We ran ωB97M-V//ωB97X-D3(BJ) on gaseous MoO2Cl2(AsH3) (name: (arsine)dichlorodioxomolybdenum) and found that its Mo 4d share of the extra electron's orbital in the fragmented anion is 60 %, its Cl 3p share of the extra electron's orbital in the fragmented anion is 17 %, its O 2p share of the extra electron's orbital in the fragmented anion is 17 %, its share of the extra electron's orbital in the fragmented anion that lies outside the free atoms' occupied shells is 6 % and its root-mean-square radius of the extra electron's orbital in the fragmented anion is 1.6 Å.